DFT results

Calculations on AgTa7 (space group No. 229) with EAM (force field) yield a Voigt–Reuss–Hill shear modulus of 63.35 GPa, an E_VRH of 168.8 GPa, a second-order elastic constant C11 of 225.5 GPa, a second-order elastic constant C12 of 139.2 GPa, a second-order elastic constant C44 of 81.93 GPa and a highest zone-center phonon frequency of the computed cell of 185.8 1/cm.
Calculations on SnGe7Si4 (space group No. 6) with PET-OMAD-S (machine-learned potential) yield a Voigt–Reuss–Hill shear modulus of 38.69 GPa, an E_VRH of 97.64 GPa, a ν (Hill average) of 0.262 and an empirical-model Hv of 5.843 GPa.